Simulation summary

r2SCAN meta-GGA predicts that orthorhombic Fe3N2(100) (Pnma) (5.7 Å thick) (remark: doubtful) has an E_vac − EF of 3.8 eV. r2SCAN meta-GGA predicts that the (100) surface of YRh2B2C (I4/mmm) (5.6 Å film) has an E_vac − EF of 4.2 eV.